DFT results

crystal & space group & system & functional & remark & Si-29 contact hyperfine constant [MHz] & axial spin-dipolar term b of the ²⁹Si A-tensor (A∥ = a_iso + 2b) [MHz] \\
\hline
4H-SiC & P63mc & O on C's site next to S on C's site, 4H polytype, charge +1, spin 1/2, on the hexagonal site of C and the hexagonal site of C, about C1 symmetry, nucleus: Si with 1 O at 1.81 Å and 3 C at 1.84 to 1.87 Å, with the most spin & HSE & probably depends on the cell's size; sensitive to the k-mesh; rough, as it's sensitive to the k-mesh; the isotropic part lacks core polarization & -16.2 & -11.2 \\
alpha-quartz SiO2 & P3_221, #154 & pair made of Al replacing Si and S replacing O, charge 0, spin 1/2, about C1 symmetry, nucleus: Si with 3 O at 1.59 to 1.60 Å and 1 S at 2.12 Å, 2.12 Å from the atom with the most spin & PBEsol on HSE06 geometries & the isotropic part lacks core polarization & 22.6 & 0.43 \\